At the r2SCAN meta-GGA level, a Zn atom (bonded to 4 O; 2.44 Å from the defect) at interstitial H (charge -1; as a hydroxyl; nearest metals Zn at 2.4 Å, Zn at 2.4 Å, In at 2.5 Å, Ga at 2.6 Å and In at 2.6 Å) in non-crystalline InGaZnO4 formed by cooling at 270 kelvin per picosecond (remark: such values missed their lab check; a learned potential made the glass; metals trap two of the electrons, and in HSE06 such forms are almost never as stable as charge +1) shows a ⁶⁷Zn quadrupole coupling constant (C_Q) of -20.0 MHz and an EFG asymmetry parameter η of 0.88.